First-principles data

## KScO2 (potassium scandium oxide) (space group P63/mmc)
HSE06 hybrid DFT results
calculated density: 3.504 g/cm³
mean nearest-neighbour (NN) spacing: 2.293 angstrom
length of lattice vector a: 3.220 angstrom
cell parameter along the c axis: 12.25 angstrom
average distance from Sc to its 6 nearest neighbors: 2.152 angstrom
measured: KScO2 (α-NaFeO2 type, R-3m): density 3.46 g/cm³ (powder)

## Zr6MnInBi (space group P-6)
WC results
DOS within ~0.4 eV of EF: 1.098 states/eV per atom